Simulation summary

Compound; Space group; System; Functional; Remark; Result
tetragonal HgVC4N4S4; I-4; -; MACE-MPA-0 (machine-learned potential); doubtful: it relaxed to a cell whose proportions differ from the given one's by over 8%; "Hill-averaged shear modulus GH 6.06 GPa; E_VRH 16.27 GPa; C11 28.42 GPa; C12 16.03 GPa; C13 10.80 GPa; C33 24.94 GPa"
trigonal HfTi3Sn2; P3m1; -; PET-MAD-S 1.6 (machine-learned potential); -; volume 19 Å3/atom
tetragonal La5AgS8; I-4; +1.6% biaxial strain in the (100) plane; r2SCAN+rVV10; -; calculated E_gap 1.9 eV
Sn6S5; C2/m; -; DFT (PBEsol); -; volume 24 Å3/atom
VSn; P6/mmm; -2% biaxial strain in the (10-10) plane; DFT (PBEsol); -; "DOS near EF (about ±0.2 eV) 0.792 states/eV per atom; E(ε) − E(0) 12.29 meV per atom; average in-plane stress (tensile positive) -5.193 GPa"
tetragonal ZrTa2C3; I4/mmm; +2.4% uniaxial strain along [100], other dimensions held; optB88-vdW; -; DOS near EF (about ±0.2 eV) 0.311 states/eV per atom
tetragonal CdSb2; I4122; -; DFT (PBEsol); -; "DOS near EF (about ±0.2 eV) 0.135 states/eV per atom; Hill-averaged shear modulus GH 14.34 GPa; E_VRH 37.94 GPa; C11 39.28 GPa; C12 31.28 GPa; C13 31.25 GPa"
Ta3Ge; I-4; on the lattice of Ta3Si; AM05; -; DOS near EF (about ±0.4 eV) 0.650 states/eV per atom
InFeRh4Al2; P4/mmm; -; DFT (PBEsol); not the ground state; "C13 165.4 GPa; C33 287.9 GPa; C44 104.5 GPa; largest single-site spin moment (m_max) 3.200 μB; νH 0.325; vL (polycrystal) 5.748 km/s"
rhombohedral Sr2NaO2I; R-3m; on the lattice of Sr2AgO2I; HSE06 hybrid DFT; -; calculated minimum direct energy gap 2.711 eV
tetragonal lithium tetraselenophosphate; I-42m; -; PET-OMAD-S (machine-learned potential); -; enthalpy of formation -0.7 eV/atom
tetragonal BaZn3Si; P4/nmm; -; SevenNet-0 (machine-learned potential); doubtful: it relaxed to a cell whose proportions differ from the given one's by over 8%; "Hill-averaged shear modulus GH 11.72 GPa; E_VRH 32.02 GPa; C11 47.68 GPa; C12 31.24 GPa; C13 36.71 GPa; C33 61.48 GPa"